First-principles data

fluorite-type MgF2 (Fm-3m)
functional: rSCAN
mean electron effective mass: 0.50 electron masses

monoclinic ordered MgAl<sub>1.5</sub>Ga<sub>0.5</sub>GeN<sub>4</sub> (No. 8)
functional: DFT-r2SCAN
mean electron effective mass: 0.23 electron masses

Ni6BSn2 (Fm-3m), neutral B-on-Ni antisite, 36-atom cell, from the pure elements
functional: DFT (LDA)
remark: doubtful: it includes the strain energy of another functional's geometry
formation energy: 1.25 eV

monoclinic PdNb<sub>2</sub>S<sub>4</sub>Se<sub>2</sub> (No. 12), isolated sheet, layer number N = 1
functional: HSE06+D3(BJ)
remark: doubtful: it includes the strain energy of another functional's geometry
formation energy: -0.82 eV per atom

monoclinic BaSnS<sub>3</sub> (No. 12)
functional: DFT-r2SCAN
volume: 29.0 Å³ per atom

monoclinic Sc<sub>3</sub>Pd<sub>2</sub>Zn<sub>7</sub> (No. 12)
functional: SOGGA
density of states within about 0.4 eV of the Fermi level: 0.761 states/eV per atom

monoclinic Ga<sub>4</sub>AlN<sub>2</sub>AsP<sub>2</sub> (No. 6)
functional: DFT-HSE06
remark: doubtful: it includes the strain energy of another functional's geometry
energy of mixing from Ga4AlN2P3 and Ga4AlN2As3 in the R3m structure: 5.034 meV/atom

tetragonal Zr<sub>2</sub>MoAu (No. 123)
functional: r2SCAN+SOC
density of states within about 0.2 eV of the Fermi level: 0.751 states/eV per atom
mean Fermi velocity: 3.890 10⁵ m/s

tetragonal Ni<sub>7</sub>GaP<sub>2</sub> (No. 139), (100) facet, 3.6 Å thick film
functional: DFT-HSE06
work function: 4.87 eV

Ir2YO6 (P-31m)
functional: DFT-HSE06
net magnetic moment: 0.33 μB per atom

β-silylpotassium, neutral H<sub>i</sub>, 40-atom supercell
functional: evGW0@r2SCAN
calculated widest gap near the Fermi level: 2.129 eV
calculated gap between filled and empty levels: 2.129 eV

tetragonal La<sub>2</sub>Ir<sub>3</sub>NiP<sub>4</sub> (No. 115)
functional: OFR2
density of states within about 0.4 eV of the Fermi level: 0.559 states/eV per atom

BaIr (Pnma)
functional: PET-OMat-S (machine-learned potential)
volume: 31.3 Å³ per atom

orthorhombic AlBP<sub>2</sub> (No. 31), Zn<sub>Al</sub>, 1-in-8 replacement
functional: DFT-PBEsol
substitution energy: 0.61 eV

K2CrOF5 (C2/c)
functional: DFT-HSE06
calculated widest gap near the Fermi level: 3.954 eV
calculated gap between filled and empty levels: 3.954 eV
largest spin moment on one atom: 1.041 μB

rhombohedral Sc<sub>4</sub>Rh<sub>2</sub>Ga (No. 166)
functional: DFT (LDA)
density of states within about 0.2 eV of the Fermi level: 0.627 states/eV per atom

NaCdAs (Pnma), (001) surface, 16.0 Å film
functional: optB86b-vdW
remark: doubtful: it includes the strain energy of another functional's geometry
surface energy: 0.59 J/m²

monoclinic IrAsTe (No. 14), (100) facet, 12.4 Å thick film
functional: HISS+SOC
calculated smallest direct gap: 1.376 eV

rhombohedral Rh<sub>2</sub>AgSn<sub>4</sub> (No. 166), Pt<sub>Rh</sub>, 1-in-8 replacement
functional: DFT-r2SCAN
density of states within about 0.4 eV of the Fermi level: 0.386 states/eV per atom

orthorhombic ScAgTe<sub>2</sub>O<sub>8</sub> (No. 65), (010) facet, 7.1 Å thick film
functional: HSEsol
electron affinity: 5.71 eV

monoclinic La<sub>2</sub>I<sub>5</sub> (No. 11), (001) facet, 14.7 Å thick film
functional: DFT-PBEsol
calculated band gap: 0.00 eV

RuIr3Co (C2/m)
functional: DFT-HSE06
net magnetic moment: 0.53 μB per atom

Nb2RuAl3 (P63/mmc)
functional: DFT (LDA)
remark: doubtful: the average over energy may be far from the value at the Fermi level itself, and can even change the other way
density of states within about 0.4 eV of the Fermi level: 0.645 states/eV per atom

monoclinic MoCrAsP<sub>3</sub> (No. 8)
functional: rMS-RPBEl
remark: doubtful: it includes the strain energy of another functional's geometry
energy of mixing from MoCrAs4 and MoCrP4 in the Cm structure: 37.96 meV/atom